Simulation summary

Task: estimate the ωB97X-D3(BJ) result for the activated complex of the gas-phase oxygen transfer RhH(PF3)3 + N2O → RhH(O)(PF3)3 + N2 (along the singlet reaction coordinate).
Answer: r(N–O) for the bond being broken 1.65 angstrom, order of the breaking nitrogen-oxygen bond from Mayer analysis 0.53, distance between the Rh and O atoms of the bond being made 2.30 angstrom and Mayer bond order of the incipient Rh···O bond 0.42

Q: What does r²SCAN give for an O atom (bonded to 3 Ga; 2.50 Å from the defect) at interstitial H (charge -1; as H on metal; nearest metals Ga at 1.6 Å, Ga at 2.5 Å, Ga at 3.0 Å, Ga at 3.2 Å and Ga at 3.3 Å) in amorphous Ga2O3 (remark: such values missed their lab check; a learned potential made the glass; usually not the lowest form at this charge; includes a lasting rearrangement of the glass)?
A: The C_Q(¹⁷O) is 6.40 MHz and the EFG tensor asymmetry is 0.36.

Task: estimate the rev-vdW-DF2 result for an ordered monolayer of the phosphonic acid C12H11O3P (R-PO(OH)2 → RPO3H* + H*, R = biphenyl-4-yl, H* on a surface anion) on bare monoclinic ZrO2(-111) (4.51 molecules per nm², 2 per cell) (remark: not checked against measurements; a proton has passed between the heads, so the equation gives their average form).
Answer: average reaction energy per adsorbate (uncoated surface and gas as reference, negative = favourable) -3.05 eV and reaction energy per unit area relative to the uncoated surface and gas-phase molecules (negative = favorable) -13.7 eV/nm²

Task: estimate the PBEsol on HSE06 geometries result for the N(C)-V(C) associate in C (Fd-3m, no. 227) (charge 0, spin 1/2, about Cs symmetry, nucleus: C with 4 C at 1.54 to 1.56 Å, 2.43 Å from the atom with the most spin, mean of 2 alike) (remark: may be spin-contaminated).
Answer: A_iso(¹³C) 25.1 MHz, axial component b of the carbon-13 hyperfine tensor (A∥ = a + 2b) 3.86 MHz and net spin within the atom's Voronoi cell 0.030 electrons

Task: estimate the HSE result for a vacancy of Zn next to interstitial H in ZnTe (F-43m) (in its lowest form at each charge) (remark: not checked against measurements).
Answer: formation energy change ΔE_form of the defect in charge state 0 for a -1.5% hydrostatic change in cell volume -29 meV, formation energy change ΔE_form of the defect in charge state 0 for a +1.5% hydrostatic change in cell volume 14 meV, ΔE_f at -2% biaxial strain in the (001) plane, lowest-energy defect orientation, q = 0 -126 meV, ΔE_f at +2% biaxial strain in the (001) plane, lowest-energy defect orientation, q = 0 -40 meV, ΔE_form (-1% strain, uniaxial stress ∥ [110], q = 0, most stable orientation) -46 meV and ΔE_form (+1% strain, uniaxial stress ∥ [110], q = 0, most stable orientation) -17 meV

Task: estimate the r²SCAN+rVV10 result for the etch step (*O)SiF3 + HF(g) + iPrOH(g) → *OH + CH3(CH(CH3)(OH))(g) + SiF4(g) (HF breaking the last Si-O back bond, with iPrOH as the proton's relay; once the site has reacted with 2 HF) on SiO2 (amorphous, OH surface density 4.1/nm²) (at the Si atom initially coordinated to three F at 1.56, 1.57 and 1.57 Å and one O at 1.60 Å, breaking the 1.60 Å bond, 1.45 nm² supercell) (remark: one patch of a glass that a learned potential made; one site of one small amorphous model; the saddle covers only part of the step; the surface is metastable, as it has a lower form).
Answer: zero-point vibrational energy (ZPVE) correction to the barrier height from the adsorbed state -0.03 eV and change in zero-point energy from the separated reactants to the transition state 0.10 eV

Q: What does rev-vdW-DF2 give for COOH adsorbed on Ru(0001) precovered with 1.9 chd per nm² (1.59 nm² cell, chd: 1,3-cyclohexadiene) (remark: this method missed its lab check on clean surfaces)?
A: The formation energy taking H2O(g), CH4(g) and H2(g) as reference states is 1.02 eV.

Q: What does r²SCAN+rVV10 give for a shorted capacitor of wurtzite ZnO (0001) between Ti-ended TiC(111) electrodes (8 cation planes thick, rock-salt TiC strained to fit the film, single domain) (remark: not checked against measurements)?
A: The avg. out-of-plane polar cation–anion offset (bulk) is 0.63 angstrom.

Q: What does GGA-PBEsol give for random substitution of cobalt by rhodium in CoSi2 (Fm-3m, no. 225) (c = 12.1/100 per lattice site, or 36% relative to Co sites only)?
A: The shortest Rh–Rh distance is 3.08 angstrom, the smallest separation between any rhodium atom and its nearest cobalt neighbour is 3.50 angstrom, the smallest separation between any rhodium atom and its nearest silicon neighbour is 2.34 angstrom, the shortest Co–Co distance is 3.63 angstrom, the smallest separation between any cobalt atom and its nearest silicon neighbour is 2.22 angstrom and the shortest Si–Si distance is 2.44 angstrom.

Q: What does HSE06 on r²SCAN geometries give for a Zn atom (neighbours O at 1.90, 2.00, 2.02 and 2.09 Å; nearest metal Zn at 2.80 Å; 4.15 Å from the defect) at an O vacancy holding two H (charge +1; as H2; the missing O was bonded to 2 Ga and 2 Zn; nearest metals Ga at 2.2 Å, Ga at 2.3 Å, Zn at 2.3 Å, Zn at 2.4 Å and Zn at 3.4 Å) in amorphous gallium zinc oxide with an atomic Ga:Zn ratio of 2:1 (remark: not checked against measurements; a learned potential made the glass; the isotropic part lacks core polarization; this form is never the stable one in HSE06)?
A: The isotropic part of the ⁶⁷Zn hyperfine interaction is 8.8 MHz, the zinc-67 principal hyperfine parameter A of smallest magnitude is 8.5 MHz, the ⁶⁷Zn hyperfine tensor eigenvalue of second-largest magnitude is 8.6 MHz and the principal value of A(⁶⁷Zn) with the largest magnitude is 9.4 MHz.

Q: What does B3LYP-D4/C-PCM give for the transition state in the aqueous cleavage of the Ti-N bond of Ti(NH2)3-NHTi(NH2)3 (a cluster model of a nitrogen-rich nitride of Ti) by water (3 further explicit waters, in pure water, hydrolysis; at this point: Ti-N breaks)?
A: The unsigned wavenumber of the imaginary mode is 52 cm-1.

Task: estimate the HSE06 (relaxed in HSE06) result for an O vacancy in amorphous In-Ta oxide (In:Ta = 5:1) (remark: a learned potential made the glass; not checked against measurements; the RPA puts such levels lower in energy; single trapped electrons weren't searched, and may be lower in hybrids; some of its traps are shallow in r2SCAN, and may ionise in a larger cell; at some sites another trap is over 1 eV lower).
Answer: standard deviation among sites of the thermodynamic charge transition level (+2/0) 0.61 eV and σ of ε(+2/0) over sites, after any downhill hop at each charge 0.61 eV

Task: estimate the PBEsol on r²SCAN geometries result for substitutional Re on the Ni site in amorphous Ni60Nb40 (site average) (remark: not checked against measurements; a learned potential made the glass; only 2 sites gave a value; sites were chosen for an easy hop of the host's atom).
Answer: solute–vacancy binding energy for an adjacent Ni vacancy (positive = attraction) 0.08 eV and migration barrier into a neighboring Ni vacancy 0.24 eV

Task: estimate the LAK on r²SCAN geometries result for an O atom (bonded to 2 Ga and 1 Zn; 3.10 Å from the defect) (the higher in coupling of 2 such) at an O vacancy (charge 0; the missing O was bonded to 1 Ga and 3 Zn; nearest metals Zn at 1.4 Å, Zn at 1.8 Å, Zn at 2.1 Å, Ga at 2.2 Å and Ga at 3.5 Å) in amorphous gallium zinc oxide with an atomic Ga:Zn ratio of 1:1 (remark: such values missed their lab check; a learned potential made the glass).
Answer: C_Q(¹⁷O) 4.96 MHz

Q: What does rev-vdW-DF2 on r²SCAN+rVV10 geometries give for the reaction Si-C + HBr → Si-Br + H-C of one molecule with one Si-C bond in amorphous silicon oxycarbide with 9% C and no H (modelled as Si42C10O64) (at the bond with the lowest transition state found) (remark: barely checked against measurements; the glass is a bond-switching model; probably about 0.2 eV too low, to judge by coupled cluster on molecules; the molecule may have easier ways to react)?
A: The E_a (from the molecule's lowest state next to the bond) is 1.38 eV.

Q: What does r²SCAN+rVV10 give for a ferroelectric Pca2_1 Hf0.5Zr0.5O2(001) film sandwiched between W(110) electrodes under short-circuit conditions (8 cation planes thick, ordered alloy, bcc W strained to fit the film, abrupt single-domain model, polarization counted from cubic fluorite, with Hf in place of all the outermost cations at its top interface, polarized toward the top interface, at the interface that the polarization points away from) (remark: not checked against measurements)?
A: The areal density of Hf(film)–W(electrode) contacts is 15.1 per nm², the shortest contact distance between film Hf and electrode W atoms is 2.95 angstrom and the ⟨d⟩ of Hf(film)–W(electrode) contacts is 3.52 angstrom.

Task: estimate the r²SCAN+rVV10 on rev-vdW-DF2 geometries result for an ordered monolayer of the thiol C8H18S (R-SH → RS* + H*, R = octyl, H* on a surface anion) on bare rutile GeO2(110) (4.2 molecules per nm², 3 per cell) (remark: not checked against measurements; sensitive to the slab's thickness; not every molecule is bonded to the surface; protons moved, so the layer isn't quite the equation's product).
Answer: average reaction energy per adsorbate (uncoated surface and gas as reference, negative = favourable) -1.83 eV

Task: estimate the r²SCAN+rVV10 result for the reaction AlMe3 → AlMe2* + Me* (dissociative adsorption) on bare Pt(111) (1.07 nm² cell) (remark: its electronic state is in doubt; other bonds change too).
Answer: change in the product's energy relative to the separated reactants on including ZPE 0.11 eV

Q: What does r²SCAN+rVV10 give for aluminum-doped Hf0.5Zr0.5O2, antipolar orthorhombic phase (Pbca), 12.5% of cation sites doped, 3.12% of oxygen sites vacant as compensation (epitaxial constraint: polar phase (001), biaxial strain -2%, orientation of lowest energy for this phase, 1 SQS, Hf14Zr14Al4O62)?
A: The Bader charge of Al (average) is 2.59 e, the Bader charge of Hf (average) is 2.72 e, the Bader charge of Zr (average) is 2.68 e and the Bader charge of O (average) is -1.39 e.

Task: estimate the LAK ΔSCF on r²SCAN geometries result for an O atom (neighbours Ga at 1.87 Å (which has 3 O), Ga at 1.89 Å (5 O), In at 2.03 Å (5 O); 2.7 Å from the defect) at an O vacancy holding two H (charge 0; as two H on metals; the missing O was bonded to 3 Ga; nearest metals Ga at 1.9 Å, Ga at 1.9 Å, Ga at 2.1 Å, Ga at 3.1 Å and Ga at 3.6 Å) in amorphous In-Ga oxide (In:Ga = 1:5) (remark: not checked against measurements; a learned potential made the glass).
Answer: O 1s XPS binding energy shift vs. the mean over O atoms in the defect-free film -0.42 eV

Q: What does RPBE//rev-vdW-DF2 give for N2H4* dissociation to 2 NH2* on the Mo(110) surface covered with 2.7 N(CH3)2 per nm² (1.12 nm² of surface per periodic cell) (remark: not checked against measurements)?
A: The reaction energy E_rxn, non-interacting separate adsorbates is -2.94 eV.

Task: estimate the collision-limit rate theory on ωB97M-V//ωB97X-D3(BJ) result for the gas-phase ligand exchange Al(CH3CH(CH3)O)(CH3)2 + Ga(CH3)3 → Al(CH3)3 + Ga(CH3CH(CH3)O)(CH3)2 (remark: not checked against measurements; no saddle was found, and the real rate may be far lower).
Answer: upper limit to log₁₀ k at 100 °C (high-pressure limit, k in cm³ molecule⁻¹ s⁻¹) -18.0, upper limit to log₁₀ k at 200 °C (high-pressure limit, k in cm³ molecule⁻¹ s⁻¹) -16.2, upper limit to log₁₀ k at 300 °C (high-pressure limit, k in cm³ molecule⁻¹ s⁻¹) -15.0 and upper limit to log₁₀ k at 400 °C (high-pressure limit, k in cm³ molecule⁻¹ s⁻¹) -14.2

Task: estimate the r²SCAN with HSE06 band edges result for the Ru(C) defect in Si2CN4 (Aea2, no. 41) (remark: a further charge may be stable; the carriers may be the host's own; a charge may not be stable).
Answer: highest stable charge state 2 e and lowest stable charge state -4 e

Q: What does r²SCAN+rVV10//rev-vdW-DF2 give for AlH(CH3) adsorbed on the Al-terminated (001) face of θ-CuAl2 after iodine preadsorption to 6.8 atoms per nm² (1.46 nm² of surface per periodic cell) (remark: the same calculation in rev-vdW-DF2 missed its lab check on clean surfaces; the surface itself rearranges; it binds differently on the clean surface)?
A: The adsorption energy difference from the bare surface (positive if weaker) is -0.34 eV.

Q: What does r²SCAN ΔSCF on HSE06 geometries give for a Si atom (bonded to 1 H at 1.74 Å and 4 C at 1.89 to 1.95 Å; bonded to the added H; 4.7 Å into the 4H-SiC from the interface) at interstitial H (charge -1; 5.5 Å into the 4H-SiC from the interface) in a stack of 4H-SiC(1-100) with an overlayer of SiO2 (remark: atoms' shifts narrowly missed their lab check; one small model of the interface; the frozen core made Si's shifts 12% too large in test molecules)?
A: The shift in the silicon 2p core-electron binding energy from its mean inside the pristine 4H-SiC is -0.66 eV.

Task: estimate the RPBE on rescaled r²SCAN geometries result for vacancy-trapped boron in V (Im-3m, no. 229) (vacancies in thermal equilibrium, B2H6 and H2 partial pressures of 1 bar each, neglecting compound formation) (remark: not checked against measurements; run without spin, though r2SCAN would give the crystal moments; beyond the dilute limit, so only a formal value).
Answer: log₁₀ solubility of B (B/host atomic ratio) at 100 °C 0.8, log₁₀ solubility of B (B/host atomic ratio) at 400 °C 3.1 and log₁₀ solubility of B (B/host atomic ratio) at 800 °C 4.3

Q: What does RPBE give for an ordered alloy formed by replacing 1 out of every 16 Cu atoms with P in Cu (Fm-3m, no. 225) (neutral Im-3m Cu15P cell, [110] uniaxial tensile loading, all other stresses relaxed to zero)?
A: The σ_true at 1% tensile strain is 1.02 GPa, the σ_true at 2.5% tensile strain is 2.21 GPa, the σ_true at 5% tensile strain is 3.32 GPa, the σ_true at 6.2% tensile strain is 3.58 GPa, the σ_true at 7.5% tensile strain is 3.65 GPa and the σ_true at 8.8% tensile strain is 3.51 GPa.

Q: What does LDA give for a bilayer of SnSSe (S-Sn-Se from the bottom) on SnSe2 sliding from AbC AbC to AbC BcA stacking (sites lettered from the bottom, anions in capitals, strained to a common lattice) (remark: not checked against measurements)?
A: The lattice constant is 3.732 angstrom, the Δ(V_vac,top − V_vac,bottom) is 114.0 mV, the 2D switchable OOP polarization (half the absolute change in dipole moment per area) is 0.505 pC/m, the sliding energy barrier from AbC AbC stacking is 49.78 meV per unit cell, the sliding barrier normalized by interface area, out of AbC AbC stacking is 4.126 meV Å⁻² and the interlayer slip barrier from AbC BcA stacking is 4.90 meV per unit cell.

Q: What does PBEsol (partly with r²SCAN force constants) + T-matrix give for the Mg(Be) defect in wurtzite BeO (q = -2) (remark: not checked against measurements; the defect's scattering is probably a little low; a charged defect's resonance can depend on the cell's size)?
A: The ν_res, lowest resonant scattering frequency of phonons, sharp or broad, from phase shifts is 4.0 THz.

Task: estimate the rev-vdW-DF2//r²SCAN+rVV10 result for the reaction HCl(g) → Cl(surface) + 1/2 H2(g) on initially unpassivated gold (111) surface with chlorine adsorbed to an areal density of 10.3 atoms/nm² (simulation cell with a 0.87 nm² cross-section parallel to the surface) (remark: r2SCAN+rVV10 missed its lab check; a rebuilt layer, which a real surface needn't reach).
Answer: mean energy change of the reaction on going from zero to this coverage 0.04 eV

Q: What does r²SCAN give for the Si(Al)-H(i) associate in alpha-Al2O3 (R-3c, no. 167) (spin-polarized, total moment 1 μB at charge state +1 and 0 μB at charge state 0, not the lowest-energy structure but a metastable one at charge state 0) (remark: one charge is never the lowest (negative U); such values missed their lab check)?
A: The emission bandwidth at 0 K for electron capture by a center of charge +1 is 0.82 eV and the free-to-bound emission linewidth at 0 K (hole capture in charge state 0) is 0.84 eV.

Task: estimate the r²SCAN result for Mo substituting for Si at the coincidence interface of tetragonal WSi2(110) with Ti-terminated TiN(111) (one solute atom per 0.71 nm², with TiN strained 1.2% and 0.4% to fit a 4:9 surface-cell match at 0.2° rotation) (remark: not checked against measurements; an idealized interface, with no sites tried inside the TiN; the conductor would break within itself first).
Answer: segregation energy at the TiN fracture surface relative to substitutional solute in bulk WSi2 (negative if favourable) -0.43 eV